- monoclinic zirconium(IV) oxide, defect pair of Ca at the Zr position and a missing O atom (Ca_Zr–v_O), charge +1, spin 1/2, on the O site with 3 Zr at a mean 2.09 Å, about C1 symmetry, nucleus: O with 3 Zr at 2.03 to 2.17 Å, 2.96 Å from the atom with the most spin: DD-PBE0 on HSE06 geometries (remark: this charge is never the stable one) isotropic ¹⁷O HFCC -2.71 MHz, A_dip(¹⁷O) (A∥ = A_iso + 2A_dip) -3.90 MHz, ¹⁷O quadrupole coupling constant -0.87 MHz, site spin magnetisation (Voronoi-cell integration) 0.021 electrons
- hafnium zirconate (space group Pc), defect pair of Al at the Zr position and a missing O atom (Al_Zr–v_O), polar orthorhombic phase, Hf and Zr in alternate (001) planes, charge 0, spin 1/2, on the O site with 2 Hf and 2 Zr at a mean 2.19 Å, about C1 symmetry, nucleus: O with 2 Hf at 2.11 to 2.19 Å and 2 Zr at 2.19 to 2.36 Å, 4.11 Å from the atom with the most spin: HSE06 isotropic ¹⁷O HFCC -7.74 MHz, A_dip(¹⁷O) (A∥ = A_iso + 2A_dip) -2.84 MHz, site spin magnetisation (Voronoi-cell integration) 0.050 electrons, s-projected spin magnetization within the atom's PAW sphere 0.001 electrons, atomic p spin population ρp (PAW sphere) 0.009 electrons
- rutile GeO2 (space group P42/mnm), Mo on Ge's site, charge 0, spin 1, about D2h symmetry, nucleus: O with 2 Ge at 1.86 to 1.88 Å and 1 Mo at 1.99 Å, 1.99 Å from the atom with the most spin, mean of 4 alike: r2SCAN on HSE06 geometries (remark: in a test radical the isotropic part was over 25% off the all-electron value) isotropic ¹⁷O HFCC -1.74 MHz, A_dip(¹⁷O) (A∥ = A_iso + 2A_dip) -2.20 MHz
- corundum (aluminum(III) oxide), Ru at the Al position (Ru_Al), charge +2, spin 3/2, about C3 symmetry, nucleus: O with 4 Al at 1.85 to 2.00 Å, 3.48 Å from the atom with the most spin, mean of 3 alike: DD-PBE0 on HSE06 geometries isotropic ¹⁷O HFCC -0.63 MHz, A_dip(¹⁷O) (A∥ = A_iso + 2A_dip) -0.51 MHz, ¹⁷O quadrupole coupling constant 2.29 MHz, site spin magnetisation (Voronoi-cell integration) 0.004 electrons
- ferroelectric orthorhombic hafnium(IV) oxide, defect pair of Y at the Hf position and a missing O atom (Y_Hf–v_O), charge +2, spin 1/2, on the O site with 3 Hf at a mean 2.10 Å, about C1 symmetry, nucleus: O with 3 Hf at 2.11 to 2.17 Å and 1 Y at 2.82 Å, 2.63 Å from the atom with the most spin: DD-PBE0 on HSE06 geometries (remark: the electron may be partly the host's own) isotropic ¹⁷O HFCC -7.73 MHz, A_dip(¹⁷O) (A∥ = A_iso + 2A_dip) -5.75 MHz, ¹⁷O quadrupole coupling constant -1.60 MHz, site spin magnetisation (Voronoi-cell integration) 0.032 electrons
- wurtzite zinc monoxide (space group P63mc), defect pair of Ag at the Zn position and a missing O atom (Ag_Zn–v_O), charge 0, spin 1/2, about Cs symmetry, nucleus: O with 4 Zn at 1.94 to 1.99 Å, 3.5 Å from the atom with the most spin, mean of 2 alike: r2SCAN on HSE06 geometries (remark: this charge is never the stable one; in a test radical the isotropic part was over 25% off the all-electron value) isotropic ¹⁷O HFCC -12.4 MHz, A_dip(¹⁷O) (A∥ = A_iso + 2A_dip) -4.65 MHz
- quartz (silicon(IV) oxide) (space group P3221), defect pair of Ge at the Si position and Hf at the Si position (Ge_Si–Hf_Si), charge -1, spin 1/2, about C1 symmetry, nucleus: O with 1 Si at 1.59 Å and 1 Ge at 1.81 Å, 1.81 Å from the atom with the most spin: DD-PBE0 on HSE06 geometries (remark: a lower, rearranged state exists) isotropic ¹⁷O HFCC -51.5 MHz, A_dip(¹⁷O) (A∥ = A_iso + 2A_dip) -6.99 MHz, ¹⁷O quadrupole coupling constant -5.42 MHz, site spin magnetisation (Voronoi-cell integration) 0.043 electrons
- beta-gallium sesquioxide (space group C2/m), Se at the O position (Se_O), charge +1, spin 1/2, on the O site with 3 Ga at a mean 1.91 Å, about C1 symmetry, nucleus: O with 3 Ga at 1.88 to 2.03 Å, 2.56 Å from the atom with the most spin: r2SCAN on HSE06 geometries (remark: this charge is never the stable one; in a test radical the isotropic part was over 25% off the all-electron value) isotropic ¹⁷O HFCC -84.5 MHz, A_dip(¹⁷O) (A∥ = A_iso + 2A_dip) -35.9 MHz
- C-type yttrium sesquioxide, defect pair of Zr at the Y position and an O self-interstitial (Zr_Y–O_i), charge 0, spin 1/2, on the Y site with 6 O at a mean 2.28 Å, about C1 symmetry, nucleus: O with 1 Zr at 2.15 Å and 3 Y at 2.22 to 2.34 Å, 2.51 Å from the atom with the most spin: DD-PBE0 on HSE06 geometries (remark: this charge is never the stable one) isotropic ¹⁷O HFCC -3.77 MHz, A_dip(¹⁷O) (A∥ = A_iso + 2A_dip) -3.37 MHz, ¹⁷O quadrupole coupling constant -1.78 MHz, site spin magnetisation (Voronoi-cell integration) 0.016 electrons